| Crystal | Space group | Case | Theory | Remark | Result |
|---|---|---|---|---|---|
| CTi | No. 225 | lithium hopping between interstitial positions | DFT (r2SCAN) | - | Bader charge of Li in the lowest-energy configuration 0.76 e; m_Li, lowest-energy state 0 μ_B; relaxation volume in the lowest-energy state 8.4 Å3; minimum Li-C distance in the ground state 1.89 Å; minimum Li-Ti distance in the ground state 2.06 Å |
| Al$_2$Pt | No. 225 | substitutional lithium on the platinum site | DFT (r2SCAN) | - | Bader charge on Li 0.79 e; local magnetic moment on Li 0 μ_B; trace of the relaxation volume tensor 2.5 Å3; d$_{min}$(Li-Al) 2.62 Å |
| alpha-BeO | - | substitutional lithium on the beryllium site complexed with an oxygen monovacancy, charge +1, atom: Li with 3 O at 1.77 to 1.80 Å, part of the defect | DFT (r2SCAN) | - | ground-state Bader charge of Li 0.83 e |
| Ge | No. 194 | Li_i at the I3 (T2) stacking fault on (0001), q = +1 | r²SCAN (VASP) | - | Bader charge of Li at the lowest-energy site in or adjacent to the fault 0.9 e; minimum Li–Ge separation for the most stable site at or adjacent to the fault 2.675 Å; lithium Bader net charge away from the fault (bulk-like site) 0.9 e; smallest lithium–germanium separation well away from the fault 2.678 Å |
| substitutional Li on the Ta site in amorphous Ru$_{37}$Ta$_{37}$N$_{26}$ | - | averaged over the different sites | DFT (r2SCAN) | a learned potential made the glass | Bader charge on the Li atom 0.88 e; V$_B$(Li) 3.2 Å3; magnetic moment of Li 0 μ_B; d$_{min}$(Li–X), X = any neighbouring atom 2.04 Å |
| monoclinic Ga$_2$O$_3$ | - | substitutional lithium on the gallium site complexed with an oxygen monovacancy, charge 0, on the O site with 3 Ga at 1.84 to 1.94 Å and the Ga site with 4 O at 1.84 to 1.87 Å, atom: Li with 3 O at 1.79 to 1.82 Å, part of the defect | DFT (r2SCAN) | - | ground-state Bader charge of Li 0.84 e |
| B$_2$Zr | No. 191 | lithium diffusion by exchange with a vacancy, on the Zr sublattice, in a pair with one Zr vacancy | DFT (r2SCAN) | - | Bader charge of Li in the lowest-energy configuration 0.88 e; m_Li, lowest-energy state 0 μ_B; relaxation volume in the lowest-energy state -6.1 Å3; minimum Li-B distance in the ground state 2.52 Å; minimum Li-Zr distance in the ground state 3.14 Å |
| Nb | Im-3m | interstitial Li | DFT (r2SCAN) | - | Bader charge on Li 0.76 e; local magnetic moment on Li 0 μ_B; trace of the relaxation volume tensor 15.0 Å3; d$_{min}$(Li-Nb) 2.16 Å |
| CMo$_2$ | No. 60 | lithium hopping between interstitial positions, axes a < c < b | DFT (r2SCAN) | - | QTAIM (Bader) net atomic charge of Li at the saddle point 0.77 e; magnetic moment of Li at the transition state 0 μ_B; transition-state relaxation volume 8.8 Å3; nearest lithium-carbon distance at the transition state 1.95 Å; nearest lithium-molybdenum distance at the transition state 2.12 Å |
| ZnS | F-43m | interstitial Li at the intrinsic stacking fault on (111), charge +1 | DFT (r2SCAN) | - | Bader charge of Li at the lowest-energy site in the fault 0.89 e; d$_{min}$(Li–X) at the minimum-energy site in the fault, X = any neighbouring atom 2.452 Å; lithium Bader net charge away from the fault (bulk-like site) 0.87 e; Li nearest-neighbour distance far from the fault plane 2.333 Å |